First-principles data

With RPBE, we obtain for an epitaxial Ni monolayer with the in-plane lattice constant of its Co(0001) substrate (remark: the added element's arrangement is assumed) an ε$_d$ − E$_F$ of surface-layer Ni of -1.55 eV.